MgLu2S3 (P-3m1)
functional: PBEsol
mass density: 7.074 g/cm3
mean nearest-neighbor separation: 2.593 Å
cell parameter a: 3.709 Å
lattice parameter c: 9.267 Å
mean distance between the lutetium site and the 6 closest atoms: 2.662 Å

MgZnPb (No. 194)
functional: r2SCAN
mass density: 7.441 g/cm3
mean nearest-neighbor separation: 2.946 Å
cell parameter a: 4.957 Å
lattice parameter c: 6.226 Å
mean distance between the lead site and the 3 closest atoms: 2.862 Å